crystal  symmetry  method  result
Zn4Au3Mg  Immm, #71  r²SCAN  single-crystal elastic constant C44 13.8 GPa; single-crystal elastic constant C55 49.5 GPa; single-crystal elastic constant C66 53.1 GPa
Zn2Ag4Y3  Amm2, #38  r²SCAN  small-sphere absorption in water over the 400–700 nm range 24 μm²/μm³; small-sphere absorption in water over the 700–1350 nm range 6.9 μm²/μm³